Calculated properties

At the r2SCAN meta-GGA level, As1 B1 (F-43m) (in hydrostatic tension) shows a triaxial modulus 3B (three times the bulk modulus) of 419 GPa.